Calculated properties

HSE gives In2CsBr3 (Pmc2_1, no. 26) a calculated minimum direct band gap of 2.27 eV and a calculated band-gap energy (incl. SOC) of 1.91 eV.
r²SCAN gives Sn2ZnSc2 (P4/mbm, no. 127) a CIE 1976 lightness of 79, a CIELAB red-green coordinate a* of -3, a CIELAB b* of 5 and a C* (CIELAB color) of 6.